At the r2SCAN with the RPA's correction level, the neutral V_N defect in B3C3N2 in P-6m2 shows a formation energy of a neutral N vacancy including the random phase approximation correction of 6.87 eV.

At the r2SCAN with the RPA's correction level, the neutral V_N defect in HfSc4MgN6 in C2/m shows a formation energy of a neutral N vacancy including the random phase approximation correction of 3.56 eV.

At the r2SCAN+D4 with the RPA's correction level, a neutral N vacancy in Li2HfN2 in P-3m1 shows a formation energy of a neutral N vacancy including the random phase approximation correction of 4.78 eV.

According to r2SCAN with the RPA's correction, a neutral N vacancy in HfTi3N4 in Pm-3m has a formation energy of a neutral N vacancy including the random phase approximation correction of 2.73 eV.

At the r2SCAN with the RPA's correction level, the neutral V_N defect in Co2Y3B2N3 in I4/mmm shows a formation energy of a neutral N vacancy including the random phase approximation correction of 3.25 eV.

At the r2SCAN with the RPA's correction level, the neutral V_N defect in rock-salt MnN shows a formation energy of a neutral N vacancy including the random phase approximation correction of 0.27 eV.